First-principles data

At the HSEsol level, triclinic C₉H₁₁NO₃ (space group P1) shows an electron effective mass of 2.44 m₀.

According to vdW-DF2, PtPd3Ni2Si3 (space group Amm2) (+1.5% biaxial strain in the (001) plane, other dimensions held) has a mean density of states in a window of roughly ±0.2 eV centred on E_F of 0.252 states/eV per atom.